{"formula": "KCo2SbAs", "sg": "I4mm", "case": "under uniaxial strain of -1.5% in the [001] direction", "xc": "PBEsol", "DOS within ~0.2 eV of EF [states/eV per atom]": 0.446, "strain energy Es [meV atom⁻¹]": 0.583, "uniaxial stress σ (positive in tension) [GPa]": -0.548}
{"formula": "ordered InP0.5Sb0.5", "sg": "R3m", "xc": "PBEsol+D3(BJ)", "remark": "doubtful", "DOS within ~0.2 eV of EF [states/eV per atom]": 0.049}